Calculated properties

[r2SCAN] amorphous InGaZnO4 (cooled at 270 K/ps), O atom (bonded to 1 Ga and 2 Zn; 3.80 Å from the defect) at an O vacancy holding two H (charge +2; as one H on metal and a hydroxyl; the missing O was bonded to 1 In, 1 Ga and 2 Zn; nearest metals Ga at 1.8 Å, Zn at 2.1 Å, In at 2.3 Å, Zn at 2.5 Å and Zn at 3.3 Å) (remark: not checked against measurements; a learned potential made the glass; without the cell's charged background, about 0.2 eV higher per unit of positive charge; with the core hole its sign may differ): initial-state O 1s core-level binding energy shift relative to the O average in the defect-free film = 0.21 eV, defect-induced initial-state shift in the O 1s binding energy of the same atom = -0.08 eV